{"formula": "Mo(211) without adsorbates", "case": "recoil ejection of Mo from the surface, single MD trajectory, 9.333 eV outward normal recoil of Mo (12 Mo-Mo surface bonds, depth 1.05 Å below the top atom), cell area 0.97 nm², 0 K", "xc": "r²SCAN molecular dynamics", "Mo restoring force (t = 13.67 fs) [eV/Å]": 3.09, "Mo restoring force (t = 25.2 fs) [eV/Å]": 2.18, "Mo restoring force (t = 40.13 fs) [eV/Å]": 1.12, "Mo restoring force (t = 53.23 fs) [eV/Å]": 1.61, "Mo restoring force (t = 70.12 fs) [eV/Å]": 2.03, "Mo restoring force (t = 89.11 fs) [eV/Å]": 1.97}